| Crystal | Space group | Method | Result |
|---|---|---|---|
| TiVPt2 | P4/mmm | r2SCAN | states at Fermi level with spin-orbit coupling 0.60 per eV per atom |
| Zr2PtCu | Amm2 | r2SCAN | states at Fermi level with spin-orbit coupling 0.68 per eV per atom; cohesive energy with spin-orbit coupling 5.72 eV/atom |
| PbS | P63/mmc | r²SCAN+rVV10 | states at Fermi level with spin-orbit coupling 0.013 per eV per atom |
| Cd2PbAs2 | P-3m1 | r²SCAN+rVV10 | states at Fermi level with spin-orbit coupling 0.014 per eV per atom |
| AgTa2Se2S4 | C2/m | r²SCAN+rVV10 | states at Fermi level with spin-orbit coupling 0.30 per eV per atom |
| Th2CH | P3m1 | r2SCAN | states at Fermi level with spin-orbit coupling 0.39 per eV per atom |
| Ba4AuBiI2 | P2/m | r²SCAN+rVV10 | states at Fermi level with spin-orbit coupling 0.30 per eV per atom |
| Eu4Bi2O | I4/mmm | r²SCAN+rVV10 | states at Fermi level with spin-orbit coupling 0.14 per eV per atom |
| Y4IrTe3 | Cmmm | r²SCAN+rVV10 | states at Fermi level with spin-orbit coupling 0.42 per eV per atom |
| SrCaHgPb | F-43m | r2SCAN | states at Fermi level with spin-orbit coupling 0.017 per eV per atom |
| Ba2SrIr3O12 | Cm | r2SCAN | states at Fermi level with spin-orbit coupling 0.25 per eV per atom |
| Ca4SnP | P4/mmm | r2SCAN | states at Fermi level with spin-orbit coupling 0.19 per eV per atom |
| La4SnSi3 | Cm | r2SCAN | states at Fermi level with spin-orbit coupling 0.61 per eV per atom |
| MgIrO4 | Pnc2 | r2SCAN | states at Fermi level with spin-orbit coupling 0.17 per eV per atom |